Compound  Symmetry  System  Theory  Remark  Result
amorphous SiO2 with 4.1 OH per nm²  -  band of the Si-O stretch of OH bonded to Si (mixed with the Si-O stretch of O bonded to Hf and Si; one mode per cell) at the reacting site before the step O-H* + (O)2HfCl2* → (O)3HfCl* + HCl (earlier: HfCl4 binds at O-H and loses Cl as HCl, then the grafted group loses Cl as HCl to another O-H), 1.5 nm² cell  r2SCAN+rVV10  not checked against measurements; one small patch, and a learned potential made the glass  I_IR per cell (E ⊥ surface) 0.1 km/mol
hydroxylated α-Al2O3(0001) with 15.3 bridging OH per nm²  -  reaction O-H* + SiMe2(OMe)2 → O-SiMe2(OMe)* + MeOH (first ligand exchange), slab area 1.37 nm² per cell  RPBE//r2SCAN+rVV10  r2SCAN+rVV10 missed its lab check on barriers; a higher saddle may lie on the way  E(TS) − E(adsorbed reactants) 2.02 eV; E_TS relative to the separated reactants 2.25 eV; reverse activation energy relative to the adsorbed products 1.70 eV; effective activation barrier E_eff (maximum height of any state above any preceding state, desorption included) 2.25 eV
baddeleyite-type HfO2  -  niobium-aluminum pair (Nb_Hf–Al_Hf), lowest formation energy configuration for each q  DD-r2SCAN  its two charges lie on unlike sites or axes; not checked against measurements  (0/-1) level relative to the valence band maximum 4.51 eV; linear pressure coefficient of ε(0/-1) − E_VBM 22 meV/GPa; d[E_C − ε(0/-1)]/dP -14 meV/GPa
perovskite-phase BaZrO3 with 1 scandium and 1 tantalum co-substituted for zirconium in every 8 formula units  -  lowest-energy configuration found, zero stress, SG P2/m, pseudocubic a ≤ b ≤ c, single-domain, 0 K, strain held fixed  DFT-LDA  the same calculation in r2SCAN+rVV10 missed its lab check; its symmetry isn't settled  average total (electronic + ionic) dielectric constant 52.2; a-axis static dielectric constant 54.6; ε_b(0) 51.3; static permittivity parallel to the c axis 50.6
hexagonal BN  -  magnesium-boron pair (Mg_B–B_N), at the measured lattice, charge 0, spin 1/2, about C1 symmetry, nucleus: B with 2 B at 1.60 to 1.61 Å, part of the defect and with the most spin  r2SCAN on HSE06 geometries  in a test radical the isotropic part was over 25% off the all-electron value  isotropic hyperfine parameter a for ¹¹B 184 MHz; A_dip(¹¹B) (A∥ = A_iso + 2A_dip) 32.7 MHz
WO3  P21/c, monoclinic  substitutional bromine on the oxygen site (Br_O), Wyckoff position 4e, coordinated by 2 W at 1.97 Å on average  r2SCAN with HSE06 band edges  a further charge may be stable; this method missed its lab check  minimum stable charge state 0.00 e
O-covered Ag(111) at a coverage of 10.4 O atoms/nm², starting from the clean surface  -  reaction O(g) → O(surface), 0.86 nm^2 surface supercell  RPBE//r2SCAN+rVV10  r2SCAN+rVV10 missed its lab check; a rebuilt layer, which a real surface needn't reach  average reaction energy from zero to this coverage -2.94 eV
clean MgO(100) surface  -  ordered monolayer of the sulfonic acid C4H10O3S (R-SO3H → RSO3* + H*, R = butyl, H* on a surface anion), molecular coverage 4.55 nm⁻², 2 per periodic cell  r2SCAN+rVV10 on rev-vdW-DF2 geometries  not checked against measurements  monolayer formation energy per molecule from the uncoated substrate and the vapor (negative values favorable) -2.47 eV
strontium- and hafnium-codoped wurtzite GaN, with 8.33% and 8.33% of cation sites occupied, respectively  -  single-domain, fully relaxed Ga40Sr4Hf4N48 supercell, one special quasi-random structure  DFT (r2SCAN)  not checked against measurements  C11 285 GPa; C12 126 GPa; C13 102 GPa; C33 294 GPa; C44 78 GPa
clean AlN(10-10)  -  Al atom (in C4H10Al; bonded to 2 C, and to 2 N of the surface) of reacted AlEt3 (split into C4H10Al (on Al and N) and C2H5 (on Al)), areal coverage of 1.08 per square nanometer  HSE06 ΔSCF on r2SCAN+rVV10 geometries  its lab check passed, but had no case like this; other products may be lower  ΔE_B(Al 2p3/2) relative to the substrate line 0.98 eV
an N vacancy with added Cl near the interface of SiO2 on GaN(1-100)  -  0.5 Å into the GaN from interface 1  hybrid DFT (HSE06)  one site in one model; shallow levels aren't counted; includes a wider rearrangement of the stack; its depth differs with its charge  equilibrium charge state with E_F = E_VBM of GaN 2 e; stable charge state at the CBM of GaN 0.00 e
(V_O + H) near the interface of amorphous SiO2 with overlying monoclinic HfO2(001)  -  distance to interface 2 = 0.8 Å, in m-HfO2  hybrid DFT (HSE06)  one site in one model; includes a wider rearrangement of the stack; not checked against measurements  H binding energy at fixed charge state q = -1 (free-atom reference, positive = bound) 3.44 eV; binding energy (positive if bound) relative to a free H atom (Fermi level at the CBM of monoclinic HfO2) 3.44 eV